First-principles data

Compound	Symmetry	System	Functional	Result
La2Ag2SnSi	P3m1	119Sn Mössbauer spectrum	DFT-r2SCAN	isomer shift against CaSnO3 or SnO2 (Sn) 1.77 mm/s; quadrupole splitting (Sn) -0.06 mm/s; field gradient Vzz (Sn) 0.67 ×10²¹ V/m²; field gradient's asymmetry (Sn) 0.00
Cs2PaF7	C2/c	-	DFT-r2SCAN	shear modulus 13.6 GPa; Young's modulus 36.1 GPa; Poisson ratio 0.33; density 5.67 g/cm³; hydrostatic bulk modulus 34.9 GPa; universal anisotropy index 0.64